CsMnCl<sub>4</sub> in P2<sub>1</sub>/c, No. 14
functional: r2SCAN+U
largest atomic moment: 3.81 μB
magnetisation: 0.00 T
lead of parallel spins over the best other order: -2 meV per magnetic atom

cubic perovskite thallium manganese chloride
functional: r2SCAN+U
largest atomic moment: 4.45 μB
magnetisation: 0.00 T
lead of parallel spins over the best other order: -43 meV per magnetic atom
expt.: TlMnCl3 (phase not stated): ordered moment 4.7 μB (for Mn, 77 K)

LiMoO<sub>2</sub> in Fd-3m, No. 227
functional: r2SCAN+U+rVV10
largest atomic moment: 1.69 μB
magnetisation: 0.00 T

NiMoF<sub>6</sub> in R-3, No. 148
functional: DFT-PBE
largest atomic moment: 1.54 μB
magnetisation: 0.00 T

Sc6Ni16Si7 in Fm-3m
functional: DFT-r2SCAN
remark: the magnetic order is undecided
largest atomic moment: 0.04 μB
magnetisation: 0.03 T
size of the spin polarisation at Fermi level: 3 %
lead of parallel spins over the best other order: 3 meV per magnetic atom

Gd<sub>2</sub>O<sub>3</sub> (gadolinia) in Pnma, No. 62
functional: DFT-PBE
largest atomic moment: 6.77 μB
magnetisation: 0.00 T
lead of parallel spins over the best other order: -8 meV per magnetic atom

CrAu<sub>2</sub> in Pnma, No. 62
functional: DFT-r2SCAN
largest atomic moment: 3.72 μB
magnetisation: 0.00 T
size of the spin polarisation at Fermi level: 0.0 %
lead of parallel spins over the best other order: -212 meV per magnetic atom

Fe<sub>3</sub>VO<sub>6</sub> in C2, No. 5
functional: r2SCAN+U
largest atomic moment: 3.91 μB
magnetisation: 0.21 T

Ac<sub>2</sub>Ni<sub>2</sub>O<sub>5</sub> in P4/mmm, No. 123
functional: r2SCAN+U
largest atomic moment: 1.53 μB
magnetisation: 0.00 T
lead of parallel spins over the best other order: -131 meV per magnetic atom

GaCrSe<sub>3</sub> in Pnma, No. 62
functional: DFT-PBE
largest atomic moment: 2.82 μB
magnetisation: 0.00 T
lead of parallel spins over the best other order: -8 meV per magnetic atom

CeCrB<sub>4</sub> in Pbam, No. 55
functional: DFT-r2SCAN
largest atomic moment: 1.61 μB
magnetisation: 0.00 T
size of the spin polarisation at Fermi level: 0.0 %
lead of parallel spins over the best other order: -20 meV per magnetic atom

Sr<sub>5</sub>Fe<sub>2</sub>MoO<sub>12</sub> in R3, No. 146
functional: r2SCAN+U
remark: the magnetic order is undecided
largest atomic moment: 3.88 μB
magnetisation: 0.35 T
lead of parallel spins over the best other order: 0.0 meV per magnetic atom

Fe2Ni2ZnB4 in Immm
functional: DFT-r2SCAN
largest atomic moment: 1.96 μB
magnetisation: 0.59 T
size of the spin polarisation at Fermi level: 25 %
lead of parallel spins over the best other order: 6.9 meV per magnetic atom

Cs<sub>3</sub>NiO<sub>2</sub>(O<sub>2</sub>)<sub>2</sub> in P-1, No. 2
functional: r2SCAN+U
remark: the magnetic order is undecided
largest atomic moment: 0.78 μB
magnetisation: 0.10 T
lead of parallel spins over the best other order: -4 meV per magnetic atom

Mn<sub>4</sub>Co<sub>15</sub>Ga<sub>4</sub>Al<sub>14</sub> in R-3m, No. 166
functional: DFT-r2SCAN
remark: the magnetic order is undecided
largest atomic moment: 3.38 μB
magnetisation: 0.28 T
size of the spin polarisation at Fermi level: 0.0 %
lead of parallel spins over the best other order: 2 meV per magnetic atom

Tl<sub>2</sub>AgVCl<sub>6</sub> in C2/m, No. 12
functional: r2SCAN+U
largest atomic moment: 1.76 μB
magnetisation: 0.00 T
lead of parallel spins over the best other order: -1 meV per magnetic atom